amorphous In-Zn oxide (In:Zn = 2:1), H atom (neighbours Zn at 1.71 Å (which has 3 O), In at 1.88 Å (5 O); nearest O at 2.60 and 2.64 Å; H at 2.26 Å) at an O vacancy holding two H (charge 0; as two H on metals; the missing O was bonded to 2 In and 2 Zn; nearest metals Zn at 2.1 Å, In at 2.3 Å, In at 2.5 Å, In at 3.0 Å and Zn at 3.3 Å)
functional: r²SCAN
remark: such values missed their lab check, which had only other elements; a learned potential made the glass; includes a lasting rearrangement of the glass
quadrupole coupling C_Q of ²H: 0.058 MHz
field-gradient asymmetry η: 0.29

amorphous In-Zn oxide (In:Zn = 1:5), H atom (neighbours Zn at 1.68 Å (which has 3 O), In at 2.34 Å (4 O), In at 2.38 Å (5 O); nearest O at 2.61 and 2.89 Å) at an O vacancy holding two H (charge +2; as one H on metal and a hydroxyl; the missing O was bonded to 2 In and 2 Zn; nearest metals Zn at 1.8 Å, In at 2.4 Å, In at 2.4 Å, Zn at 2.8 Å and Zn at 3.6 Å)
functional: r²SCAN
remark: such values missed their lab check, which had only other elements; a learned potential made the glass
quadrupole coupling C_Q of ²H: 0.046 MHz
field-gradient asymmetry η: 0.32

amorphous Ga-Zn oxide (Ga:Zn = 1:1), H atom (neighbours Ga at 1.54 Å (which has 3 O); nearest O at 2.24 and 2.56 Å) at interstitial H (charge -1; as H on metal; nearest metals Ga at 1.5 Å, Zn at 2.8 Å, Zn at 2.9 Å, Ga at 3.1 Å and Ga at 3.2 Å)
functional: HSE06 on r2SCAN geometries
remark: such values missed their lab check, which had only other elements; a learned potential made the glass; usually not the lowest form at this charge
quadrupole coupling C_Q of ²H: 0.074 MHz
field-gradient asymmetry η: 0.05

amorphous gallium-zinc oxide (2:1 Ga:Zn), H atom (neighbours Zn at 1.63 Å (which has 3 O), Ga at 1.87 Å (4 O); nearest O at 2.45 and 2.45 Å) at interstitial H (charge -1; as H on metal; nearest metals Zn at 1.6 Å, Ga at 1.9 Å, Ga at 2.9 Å, Ga at 2.9 Å and Ga at 3.0 Å)
functional: HSE06 on r2SCAN geometries
remark: such values missed their lab check, which had only other elements; a learned potential made the glass; usually not the lowest form at this charge; the sign means little, as η is near 1
quadrupole coupling C_Q of ²H: 0.043 MHz
field-gradient asymmetry η: 0.91

a-In–Ga–Zn–O with cation ratio In:Ga:Zn = 1:4:1, H atom (neighbours Ga at 1.73 Å (which has 4 O), In at 2.04 Å (5 O); nearest O at 2.60 and 2.83 Å) at an O vacancy holding two H (charge +2; as one H on metal and a hydroxyl; the missing O was bonded to 1 In, 1 Ga and 1 Zn; nearest metals Ga at 2.0 Å, In at 2.2 Å, Zn at 2.2 Å, Ga at 3.2 Å and Ga at 3.8 Å)
functional: r²SCAN
remark: such values missed their lab check, which had only other elements; a learned potential made the glass
quadrupole coupling C_Q of ²H: 0.054 MHz
field-gradient asymmetry η: 0.24

amorphous In-Ga-Zn oxide (In:Ga:Zn = 4:1:1), H atom (of a hydroxyl; nearest O at 0.986 and 1.74 Å; its O has Ga at 2.12 Å (which has 5 O), In at 2.19 Å (6 O), In at 2.29 Å (6 O)) at interstitial H (charge +1; as a hydroxyl; nearest metals Ga at 2.7 Å, Ga at 2.7 Å, In at 2.8 Å, In at 2.8 Å and In at 3.0 Å)
functional: LAK on r2SCAN geometries
remark: such values missed their lab check, which had only other elements; a learned potential made the glass
quadrupole coupling C_Q of ²H: 0.228 MHz
field-gradient asymmetry η: 0.03

amorphous In-Ga-Zn oxide (In:Ga:Zn = 2:1:3), H atom (of a hydroxyl; nearest O at 0.985 and 1.61 Å; its O has Zn at 2.05 Å (which has 5 O), Zn at 2.06 Å (5 O), In at 2.21 Å (6 O)) at interstitial H (charge -1; as a hydroxyl; nearest metals In at 2.3 Å, In at 2.5 Å, Zn at 2.5 Å, Zn at 2.6 Å and Zn at 2.7 Å)
functional: r²SCAN
remark: such values missed their lab check, which had only other elements; a learned potential made the glass; metals trap two of the electrons, and in HSE06 such forms are almost never as stable as charge +1
quadrupole coupling C_Q of ²H: 0.214 MHz
field-gradient asymmetry η: 0.06

amorphous Ga2O3, H atom (neighbours Ga at 1.60 Å (which has 3 O), Ga at 2.05 Å (5 O); nearest O at 2.58 and 2.64 Å) at interstitial H (charge -1; as H on metal; nearest metals Ga at 1.6 Å, Ga at 2.0 Å, Ga at 3.1 Å, Ga at 3.6 Å and Ga at 3.6 Å)
functional: LAK on r2SCAN geometries
remark: such values missed their lab check, which had only other elements; a learned potential made the glass; usually not the lowest form at this charge
quadrupole coupling C_Q of ²H: 0.059 MHz
field-gradient asymmetry η: 0.43

amorphous In-Ga-Zn oxide (In:Ga:Zn = 3:2:1), H atom (neighbours In at 1.86 Å (which has 3 O), In at 1.88 Å (5 O); nearest O at 2.56 and 2.66 Å) at an O vacancy with one H 2.3 Å away (charge -1; as H on metal; the missing O was bonded to 2 In and 2 Ga; the metals nearest to the vacant site are In at 1.8 Å, Ga at 2.2 Å, In at 2.4 Å, Ga at 2.4 Å and In at 2.8 Å)
functional: LAK on r2SCAN geometries
remark: such values missed their lab check, which had only other elements; a learned potential made the glass; metals trap two of the electrons, and in HSE06 such forms are almost never as stable as charge +1
quadrupole coupling C_Q of ²H: 0.054 MHz
field-gradient asymmetry η: 0.55

a-In–Ga–Zn–O with cation ratio In:Ga:Zn = 2:1:2, H atom (of a hydroxyl; nearest O at 0.999 and 1.57 Å; its O has In at 2.06 Å (which has 6 O), In at 2.12 Å (6 O)) at interstitial H (charge -1; as a hydroxyl; nearest metals Zn at 2.6 Å, In at 2.6 Å, In at 2.9 Å, In at 2.9 Å and In at 3.0 Å)
functional: r²SCAN
remark: such values missed their lab check, which had only other elements; a learned potential made the glass; it may ionize in a larger cell; metals trap two of the electrons, and in HSE06 such forms are almost never as stable as charge +1
quadrupole coupling C_Q of ²H: 0.194 MHz
field-gradient asymmetry η: 0.07